{"formula": "CuCAsS", "sg": "R3m", "xc": "HSE06", "calculated lowest direct bandgap [eV]": 2.470}
{"formula": "tetragonal SnFeMn2", "sg": "P4/mmm, No. 123", "xc": "r2SCAN", "remark": "doubtful", "heat of formation [eV per atom]": 0.01}
{"formula": "MoNbS4", "sg": "Pmmn", "case": "on the lattice of MoReS4", "xc": "HSE06+D3(BJ)", "calculated band gap [eV]": 0.00}
{"formula": "tetragonal ordered CaMgSi0.75Ge0.25", "sg": "I4mm, No. 107", "case": "biaxial ε∥ = +1.5%, (001) plane", "xc": "PBEsol", "volume per atom [A^3/atom]": 23.4}
{"formula": "triclinic Sn6H16O4P2", "sg": "P-1, No. 2", "xc": "HSE06+D3", "electron band mass [m_e]": 0.57}
{"formula": "monoclinic PdSiS2Te", "sg": "C2/m, No. 12", "case": "in the PdGeS2Te lattice", "xc": "r2SCAN", "calculated band gap [eV]": 1.29}
{"formula": "Sn3SeTe2", "sg": "Immm", "xc": "r2SCAN", "volume per atom [A^3/atom]": 30.6}
{"formula": "monoclinic ordered Al0.25Ga0.75SBr", "sg": "Cm, No. 8", "xc": "PET-OMAD-S+D3(BJ) (machine-learned potential)", "Hill-averaged shear modulus GH [GPa]": 15.85, "VRH-averaged elastic modulus E [GPa]": 38.96, "Poisson's ratio (Voigt–Reuss–Hill average)": 0.229}
{"formula": "Ba2Ga3Al4Ge", "sg": "P-4m2", "xc": "HSE06", "softest optical mode frequency at q = 0 (negative if unstable) [cm⁻¹]": 55.21}
{"formula": "orthorhombic ordered In0.5Ga0.25Al0.25N", "sg": "Amm2, No. 38", "xc": "r2SCAN-L", "calculated band gap [eV]": 0.81}
{"formula": "tetragonal AlRb3F6", "sg": "I4/m, No. 87", "xc": "PBEsol", "volume per atom [A^3/atom]": 17.2}
{"formula": "rhombohedral NiPtSr2O6", "sg": "R-3, No. 148", "xc": "SevenNet-l3i5 (machine-learned potential)", "bulk modulus B [GPa]": 132}